{"formula": "Ba2AuInTe5", "sg": "Cmc21", "xc": "r²SCAN+rVV10", "Ba 5p PDOS per atom integrated over occupied states": 6.0, "normalized first moment of the occupied Ba 5p projected density of states about EF [eV]": -14.12, "Au 5d PDOS per atom integrated over occupied states": 9.7, "normalized first moment of the occupied Au 5d projected density of states about EF [eV]": -4.62, "In 5s PDOS per atom integrated over occupied states": 1.1, "normalized first moment of the occupied In 5s projected density of states about EF [eV]": -6.86}
{"formula": "Li4Ce3Se8", "sg": "R-3m", "xc": "r²SCAN+rVV10", "in-plane (ab) hole effective mass [mₑ]": 1.1, "c-axis hole effective mass [mₑ]": 1.2}
{"formula": "La3YO6", "sg": "Ia-3", "xc": "GW (G₀W₀@r²SCAN)", "computed smallest valence-to-conduction band separation at the same k-point [eV]": 5.30, "Z_VBM": 0.77, "QP weight at the CBM": 0.83, "computed E_gap with SO coupling [eV]": 5.04, "computed direct band gap with SOC [eV]": 5.22}
{"formula": "Sr2CuN2", "sg": "I4/mmm", "xc": "DFT (r2SCAN)", "formation enthalpy [eV per atom]": -0.57}
{"formula": "KLi2NpI6", "sg": "R3", "xc": "hybrid DFT (HSE06)", "computed smallest valence-to-conduction band separation at the same k-point [eV]": 3.60}
{"formula": "RuRhAl2", "sg": "P4/mmm", "xc": "DFT (r2SCAN)", "stiffness coefficient c11 [GPa]": 391, "stiffness coefficient c12 [GPa]": 135, "stiffness coefficient c13 [GPa]": 133, "stiffness coefficient c33 [GPa]": 386, "stiffness coefficient c44 [GPa]": 129, "stiffness coefficient c66 [GPa]": 133}
{"formula": "Ra2NiPuO6", "sg": "Fm-3m", "xc": "r²SCAN+U shifted to the HSE06 gap", "zero-frequency electronic refractive index": 2.24, "electronic part of the relative permittivity (εel)": 5.01, "refractive index at 589 nm": 2.34, "direct absorption onset at α = 1 μm⁻¹ [eV]": 2.63, "computed offset of the absorption onset above the band gap [eV]": 0.24, "direct absorption onset at α = 10 μm⁻¹ [eV]": 3.75}
{"formula": "Y3Pd5Ag", "sg": "P63/mcm", "xc": "DFT (r2SCAN)", "spectral reflectance R(λ) at 450 nm [%]": 40, "spectral reflectance R(λ) at 550 nm [%]": 38, "spectral reflectance R(λ) at 633 nm [%]": 46, "spectral reflectance R(λ) at 650 nm [%]": 49}
{"formula": "W2Be17", "sg": "R-3m", "xc": "DFT (r2SCAN)", "principal EFG component Vzz at the W site [×10²¹ V/m²]": 13.0, "EFG asymmetry parameter η at the W site": 0.00}
{"formula": "Sn2VF6", "sg": "C2/m", "xc": "r²SCAN+U+rVV10", "effective mass of holes in the b direction [mₑ]": 5.2, "hole band mass in a direction inclined at 13° to [001] [mₑ]": 11, "effective hole mass along a direction tilted 13° from the normal to the b–c plane [mₑ]": 27}
{"formula": "SnS", "sg": "Cmc21", "measured": "SnS (orthorhombic, Pnma): hole mass = 0.95 m_e (density-of-states), hole mass = 0.2 m_e (single crystal, in the basal plane, infrared free-carrier reflection)", "xc": "r²SCAN+rVV10", "c-axis hole effective mass [mₑ]": 0.16, "hole eff. mass (a direction) [mₑ]": 0.63, "effective mass of holes in the b direction [mₑ]": 0.67}
{"formula": "Ti2BiN", "sg": "P63/mmc", "xc": "DFT (r2SCAN)", "interband contribution to ε2 at 3 eV": 12, "interband contribution to ε2 at 5 eV": 11}
{"formula": "Ba8Bi4OF2", "sg": "I4/mmm", "xc": "r²SCAN+rVV10", "O 2p PDOS per atom integrated over occupied states": 5.3, "normalized first moment of the occupied O 2p projected density of states about the VBM [eV]": -2.84, "F 2p PDOS per atom integrated over occupied states": 5.7, "normalized first moment of the occupied F 2p projected density of states about the VBM [eV]": -6.73}
{"formula": "Ba2CdO2Br2", "sg": "C2/m", "xc": "r²SCAN+rVV10", "hole effective mass mh* at 8° from [100] [mₑ]": 3.9, "effective mass of holes in the b direction [mₑ]": 4.0, "mh* (8° from c*) [mₑ]": 11}
{"formula": "TaO2F", "sg": "Cc", "xc": "DFT (r2SCAN)", "conduction-band effective mass along c [mₑ]": 0.42, "me* along b [mₑ]": 0.69, "effective electron mass along a* [mₑ]": 23}
{"formula": "La2Te4SO14", "sg": "P-1", "xc": "r²SCAN shifted to the HSE06 gap", "principal refractive index at 589 nm (16° from b)": 1.93, "principal refractive index at 589 nm (axis inclined 36° to c)": 1.99, "real part of the refractive index at 589 nm with the electric field 14° off the a axis": 2.05}